Computed values

According to DFT-r2SCAN, the Zr_Y-Al_Y associate in cubic yttrium oxide (charge +2, C1 symmetry, atom: the defect's Al, with 4 O as neighbours) has an on-site force constant (stiffest axis, with all other atoms held) of 18.5 eV/Å², an on-site force constant (middle axis, with all other atoms held) of 16.9 eV/Å² and an on-site force constant (softest axis, with all other atoms held) of 16.3 eV/Å².
According to DFT-r2SCAN, the Be_Al-B_Al associate in wurtzite aluminum nitride (charge 0, C1 symmetry, atom: the defect's Be, with 3 N as neighbours) has an on-site force constant (stiffest axis, with all other atoms held) of 15.0 eV/Å², an on-site force constant (middle axis, with all other atoms held) of 14.5 eV/Å² and an on-site force constant (softest axis, with all other atoms held) of 8.58 eV/Å².
According to DFT-r2SCAN, the C_O-C_Al associate in alpha-alumina (charge 0, C1 symmetry, atom: one of the defect's two C, with 1 C, 3 Al and 2 O as neighbours) has an on-site force constant (stiffest axis, with all other atoms held) of 52.6 eV/Å², an on-site force constant (middle axis, with all other atoms held) of 18.3 eV/Å² and an on-site force constant (softest axis, with all other atoms held) of 10.2 eV/Å².
At the DFT-r2SCAN level, B on Ga's site next to Mg on Ga's site in zinc-blende GaAs in F-43m (charge -1, Cs symmetry, atom: the defect's Mg, with 4 As as neighbours) shows an on-site force constant (stiffest axis, with all other atoms held) of 7.69 eV/Å², an on-site force constant (middle axis, with all other atoms held) of 7.62 eV/Å² and an on-site force constant (softest axis, with all other atoms held) of 7.04 eV/Å².